Simulation summary

r²SCAN gives BeCu2GeS4 (space group I-4) (-1.5% biaxial strain in the (001) plane, other dimensions held) a theoretical lowest direct band-gap energy E_dir of 1.593 eV.

CAM-B3LYP predicts that trigonal Hg5PbS2Te4 (space group P3m1) has a theoretical lowest direct band-gap energy E_dir of 1.993 eV.

DFT-LDA gives monoclinic S6SeTeW4 (space group Pm) a theoretical lowest direct band-gap energy E_dir of 1.181 eV.

DD-r2SCANH gives monoclinic AlBr6Sb (space group C2/m) a theoretical lowest direct band-gap energy E_dir of 4.910 eV.